Simulation summary

Q: What does PBE give for a GaAlP₂(11-20) slab (space group No. 160) (9.6 Å thick film) (remark: doubtful: it includes the strain energy of another functional's geometry)?
A: The surface energy γ is 0.85 J/m².

Q: What does LDA give for the (010) surface of LaCu2InO4 (space group C2/m) (3.6 Å film) (remark: doubtful: it includes the strain energy of another functional's geometry)?
A: The surface energy γ is 0.72 J/m².

Task: estimate the SevenNet-l3i5 (machine-learned potential) result for a HfZrO₄(100) slab (space group No. 119) (8.0 Å thick film).
Answer: surface energy γ 0.89 J/m²

Task: estimate the vdW-DF-cx result for the (001) surface of B20 NiSi (space group P213) (4.5 Å film) (remark: doubtful: it includes the strain energy of another functional's geometry).
Answer: surface energy γ 1.49 J/m²

Q: What does PBE give for an In₂AlSb₃(100) slab (space group No. 119) (4.6 Å thick film)?
A: The surface energy γ is 0.34 J/m².

Task: estimate the LDA result for the (11-20) surface of breithauptite (NiSb) (space group P63/mmc) (5.9 Å film) (remark: doubtful: it includes the strain energy of another functional's geometry).
Answer: surface energy γ 1.31 J/m²

Q: What does r²SCAN+rVV10 give for a FeB-type TiSi(100) slab (space group No. 62) (16.3 Å thick film)?
A: The surface energy γ is 2.72 J/m².

Task: estimate the PBEsol result for a trigonal Te(10-11) slab (8.4 Å thick film).
Answer: surface energy γ 0.36 J/m²